Crystal & Symmetry & System & Method & Remark & Result \\
\hline
TiSi2 & - & (001)-oriented film, about 7 Å thick, with Ta for the outermost Si & GGA-PBEsol & - & work function φ 4.70 eV \\
TiSi & Cmmm, no. 65 & - & GGA-PBEsol & - & cell volume per atom 14.1 Å3/atom \\
CsI & - & (110)-oriented film, about 10 Å thick, with Rb for the outermost Cs & GGA-PBEsol & - & E_vac − E_VBM 5.10 eV \\
Ta2NbGe6 & C222, no. 21 & - & PET-MAD-S 1.6 (machine-learned potential) & - & softest optical mode frequency at q = 0 (negative if unstable) 112.5 1/cm \\
TiNbSi4 & F222, no. 22 & - & SevenNet-0 (machine-learned potential) & - & ΔEf -0.59 eV per atom \\
MgGeO3 ilmenite & - & Zn substituting for Mg (Zn_Mg), 1 in 8 & WC & doubtful: it includes the strain energy of another functional's geometry & energy of substitution 2.74 eV \\
ordered AgBr0.5Cl0.5 & P4/mmm, no. 123 & - & r²SCAN & - & computed energy band gap 1.10 eV \\
graphite (C) & P63/mmc & neutral C vacancy (site 2 of 2), 36-atom cell & LDA & doubtful: the moment doesn't fit the electron count, so bands are partly filled on this k-mesh & total spin magnetic moment of the cell 1.333 μ_B; largest atomic spin magnetic moment 0.136 μ_B \\